Simulation summary

Task: estimate the r²SCAN+rVV10 result for the (210) surface of Ga3AlSb4 (P-43m) (ending in half a plane of Ga over 2 Sb, from the bulk band edges).
Answer: ionisation energy 4.6 eV

Q: What does r²SCAN+rVV10 give for the (102) facet of barium lanthanum sulfide (BaLa$_{2}$S$_{4}$) (Pnma, no. 62) (BaS-terminated, with Ba beneath)?
A: The energy of filled surface states above the top of the valence band is 0.27 eV and the direction-averaged surface stress (tensile positive) is 0.3 N/m.